Calculated properties

TaNbPt (#42) was studied in r²SCAN, where its n(Ta 5d) per atom summed over filled states equals 4.0, its Ta 5d-band center vs. EF (occupied states) equals -2.19 eV, its n(Nb 4d) per atom summed over filled states equals 4.2, its Nb 4d-band center vs. EF (occupied states) equals -2.06 eV, its n(Pt 5d) per atom summed over filled states equals 8.8 and its Pt 5d-band center vs. EF (occupied states) equals -4.00 eV.

Within r2SCAN+rVV10, KHg2(SO3)Cl3 (#36) is found to have a n(Cl 3p) per atom summed over filled states of 5.6, an occupied Cl 3p band center relative to the valence band maximum of -1.90 eV, a n(O 2p) per atom summed over filled states of 4.9 and an occupied O 2p band center relative to the valence band maximum of -2.85 eV.

Within r2SCAN+U+rVV10, iron(IV) chloride (FeCl4) (#65) is found to have a n(Fe 3d) per atom summed over filled states of 5.8, a Fe 3d-band center vs. EF (occupied states) of -5.95 eV, a n(Cl 3p) per atom summed over filled states of 5.4 and a Cl 3p-band center vs. EF (occupied states) of -1.96 eV.

Within r²SCAN, CaPtSn3 (I4mm) is found to have a n(Pt 5d) per atom summed over filled states of 9.1, a Pt 5d-band center vs. EF (occupied states) of -3.94 eV, a n(Sn 5s) per atom summed over filled states of 1.5, a Sn 5s-band center vs. EF (occupied states) of -7.51 eV, a n(Sn 5p) per atom summed over filled states of 2.8 and a Sn 5p-band center vs. EF (occupied states) of -3.46 eV.

CsTlW2O8 (#164) was studied in r²SCAN, where its n(Cs 5p) per atom summed over filled states equals 6.0, its occupied Cs 5p band center relative to the valence band maximum equals -5.28 eV, its n(Tl 6s) per atom summed over filled states equals 0.6, its occupied Tl 6s band center relative to the valence band maximum equals -5.83 eV, its n(Tl 6p) per atom summed over filled states equals 0.6 and its occupied Tl 6p band center relative to the valence band maximum equals -3.58 eV.

Within r²SCAN, Y2Ni4Sn3 (#64) is found to have a n(Sn 5p) per atom summed over filled states of 3.0 and a Sn 5p-band center vs. EF (occupied states) of -3.55 eV.

Within r²SCAN, BaLaCuSi3 (#69) is found to have a n(Cu 3d) per atom summed over filled states of 9.7, a Cu 3d-band center vs. EF (occupied states) of -3.42 eV, a n(Si 3p) per atom summed over filled states of 3.2 and a Si 3p-band center vs. EF (occupied states) of -2.70 eV.

EuZnSbF (#129) was studied in r²SCAN, where its n(Sb 5s) per atom summed over filled states equals 1.6, its occupied Sb 5s band center relative to the valence band maximum equals -9.94 eV, its n(Sb 5p) per atom summed over filled states equals 4.3, its occupied Sb 5p band center relative to the valence band maximum equals -3.09 eV, its n(F 2p) per atom summed over filled states equals 5.5 and its occupied F 2p band center relative to the valence band maximum equals -7.22 eV.

Mg2Ag5Au5 (C2/m) was studied in r²SCAN, where its n(Ag 4d) per atom summed over filled states equals 9.9, its Ag 4d-band center vs. EF (occupied states) equals -4.96 eV, its n(Au 5d) per atom summed over filled states equals 9.8 and its Au 5d-band center vs. EF (occupied states) equals -4.56 eV.

VCoRuAl (#216) was studied in r²SCAN, where its n(V 3d) per atom summed over filled states equals 3.8, its V 3d-band center vs. EF (occupied states) equals -2.69 eV, its n(Co 3d) per atom summed over filled states equals 7.8, its Co 3d-band center vs. EF (occupied states) equals -2.47 eV, its n(Ru 4d) per atom summed over filled states equals 7.5 and its Ru 4d-band center vs. EF (occupied states) equals -3.18 eV.

Within r2SCAN+rVV10, Ba2CdAs2 (#36) is found to have a n(Ba 5p) per atom summed over filled states of 6.0, an occupied Ba 5p band center relative to the valence band maximum of -13.18 eV, a n(Cd 4d) per atom summed over filled states of 10, an occupied Cd 4d band center relative to the valence band maximum of -8.54 eV, a n(As 4s) per atom summed over filled states of 1.8 and an occupied As 4s band center relative to the valence band maximum of -9.55 eV.

Within r2SCAN+rVV10, Ba2GaAsN (#11) is found to have a n(As 4s) per atom summed over filled states of 1.6, an As 4s-band center vs. EF (occupied states) of -11.10 eV, a n(As 4p) per atom summed over filled states of 4.1, an As 4p-band center vs. EF (occupied states) of -2.96 eV, a n(N 2p) per atom summed over filled states of 4.5 and a N 2p-band center vs. EF (occupied states) of -2.63 eV.

AgTe2S (#8) was studied in r2SCAN+rVV10, where its n(S 3p) per atom summed over filled states equals 4.6 and its S 3p-band center vs. EF (occupied states) equals -3.52 eV.

Sc2CoIn (#123) was studied in r²SCAN, where its n(Sc 3d) per atom summed over filled states equals 1.9, its Sc 3d-band center vs. EF (occupied states) equals -1.81 eV, its n(Co 3d) per atom summed over filled states equals 7.8, its Co 3d-band center vs. EF (occupied states) equals -2.24 eV, its n(In 5s) per atom summed over filled states equals 1.2 and its In 5s-band center vs. EF (occupied states) equals -5.96 eV.

Within r2SCAN+rVV10, Sb(SO4)F3 (P212121) is found to have a n(O 2p) per atom summed over filled states of 4.8, an occupied O 2p band center relative to the valence band maximum of -2.74 eV, a n(F 2p) per atom summed over filled states of 5.5 and an occupied F 2p band center relative to the valence band maximum of -2.40 eV.

Within r2SCAN+U, Sr4V3O10 (#71) is found to have a n(V 3d) per atom summed over filled states of 3.0, a V 3d-band center vs. EF (occupied states) of -4.26 eV, a n(O 2p) per atom summed over filled states of 5.1 and an O 2p-band center vs. EF (occupied states) of -4.09 eV.

Within r²SCAN, TlBeScS3 (Cmcm) is found to have a n(Tl 6s) per atom summed over filled states of 1.9, an occupied Tl 6s band center relative to the valence band maximum of -4.29 eV, a n(Tl 6p) per atom summed over filled states of 0.8, a n(Sc 3d) per atom summed over filled states of 1.6, a n(S 3p) per atom summed over filled states of 4.7 and an occupied S 3p band center relative to the valence band maximum of -2.58 eV.

Ni3(BO3)2 (Pnnm) was studied in r2SCAN+U, where its n(Ni 3d) per atom summed over filled states equals 8.2, its occupied Ni 3d band center relative to the valence band maximum equals -2.69 eV, its n(B 2p) per atom summed over filled states equals 1.0, its occupied B 2p band center relative to the valence band maximum equals -5.68 eV, its n(O 2p) per atom summed over filled states equals 5.1 and its occupied O 2p band center relative to the valence band maximum equals -3.90 eV.

Within r2SCAN+rVV10, Sr4La2Bi3O2 (I4/mmm) is found to have a n(Bi 6p) per atom summed over filled states of 4.5, a Bi 6p-band center vs. EF (occupied states) of -2.71 eV, a n(O 2p) per atom summed over filled states of 5.1 and an O 2p-band center vs. EF (occupied states) of -5.17 eV.

AgMn5I12 (C2/m) was studied in r2SCAN+U+rVV10, where its n(Ag 4d) per atom summed over filled states equals 9.8, its Ag 4d-band center vs. EF (occupied states) equals -3.38 eV, its n(Mn 3d) per atom summed over filled states equals 5.2, its Mn 3d-band center vs. EF (occupied states) equals -4.05 eV, its n(I 5p) per atom summed over filled states equals 5.5 and its I 5p-band center vs. EF (occupied states) equals -2.13 eV.

Within r2SCAN+rVV10, Tl2PbHfCl8 (#10) is found to have a n(Hf 5d) per atom summed over filled states of 2.4, a n(Cl 3p) per atom summed over filled states of 5.4 and an occupied Cl 3p band center relative to the valence band maximum of -2.36 eV.

TaFeIrAl (#216) was studied in r²SCAN, where its n(Al 3p) per atom summed over filled states equals 2.5 and its Al 3p-band center vs. EF (occupied states) equals -4.16 eV.

Within r2SCAN+U, BaV10O17 (#15) is found to have a n(Ba 5p) per atom summed over filled states of 5.9, an occupied Ba 5p band center relative to the valence band maximum of -12.63 eV, a n(V 3d) per atom summed over filled states of 3.1, an occupied V 3d band center relative to the valence band maximum of -2.76 eV, a n(O 2p) per atom summed over filled states of 5.0 and an occupied O 2p band center relative to the valence band maximum of -4.57 eV.

Within r²SCAN, VMo4Ir5 (#123) is found to have a n(V 3d) per atom summed over filled states of 3.9, a V 3d-band center vs. EF (occupied states) of -2.05 eV, a n(Mo 4d) per atom summed over filled states of 5.2, a Mo 4d-band center vs. EF (occupied states) of -3.05 eV, a n(Ir 5d) per atom summed over filled states of 7.8 and an Ir 5d-band center vs. EF (occupied states) of -3.56 eV.

ScAg2Ga (#194) was studied in r²SCAN, where its n(Ga 4p) per atom summed over filled states equals 2.8 and its Ga 4p-band center vs. EF (occupied states) equals -2.77 eV.

EuCrF6 (Fm-3m) was studied in r2SCAN+U, where its n(F 2p) per atom summed over filled states equals 5.6 and its occupied F 2p band center relative to the valence band maximum equals -3.50 eV.

Within r2SCAN+U, FrMn2P6O18 (#12) is found to have a n(Mn 3d) per atom summed over filled states of 5.0, a Mn 3d-band center vs. EF (occupied states) of -3.39 eV, a n(P 3p) per atom summed over filled states of 1.0, a P 3p-band center vs. EF (occupied states) of -7.03 eV, a n(O 2p) per atom summed over filled states of 4.8 and an O 2p-band center vs. EF (occupied states) of -4.70 eV.

Within r²SCAN, Y2NiIr3Ge4 (#115) is found to have a n(Y 4d) per atom summed over filled states of 2.0, an Y 4d-band center vs. EF (occupied states) of -2.76 eV, a n(Ni 3d) per atom summed over filled states of 8.9, a Ni 3d-band center vs. EF (occupied states) of -2.13 eV, a n(Ir 5d) per atom summed over filled states of 8.1 and an Ir 5d-band center vs. EF (occupied states) of -3.17 eV.

LaNiCuGe2 (P4/nmm) was studied in r²SCAN, where its n(Cu 3d) per atom summed over filled states equals 9.7, its Cu 3d-band center vs. EF (occupied states) equals -3.18 eV, its n(Ge 4s) per atom summed over filled states equals 1.4, its Ge 4s-band center vs. EF (occupied states) equals -8.75 eV, its n(Ge 4p) per atom summed over filled states equals 3.1 and its Ge 4p-band center vs. EF (occupied states) equals -3.04 eV.

CoNi3Ge4 (Pm) was studied in r²SCAN, where its n(Ge 4p) per atom summed over filled states equals 2.8 and its Ge 4p-band center vs. EF (occupied states) equals -4.05 eV.

Within r²SCAN, LaFeGe (#129) is found to have a n(Ge 4s) per atom summed over filled states of 1.4, a Ge 4s-band center vs. EF (occupied states) of -8.97 eV, a n(Ge 4p) per atom summed over filled states of 3.1 and a Ge 4p-band center vs. EF (occupied states) of -2.78 eV.

BaCmAgPo3 (#63) was studied in r2SCAN+rVV10, where its n(Ag 4d) per atom summed over filled states equals 9.8, its occupied Ag 4d band center relative to the valence band maximum equals -4.38 eV, its n(Po 6p) per atom summed over filled states equals 4.8 and its occupied Po 6p band center relative to the valence band maximum equals -2.18 eV.